First-principles data

HSE06 at r²SCAN's lattice run on 4H-SiC, Be_Si-H_i, 4H polytype, charge -1, nearly C3v symmetry finished: bond length r(H–C) in the defect centre = 1.075 Å, bond length r(Be–H) in the defect centre = 1.567 Å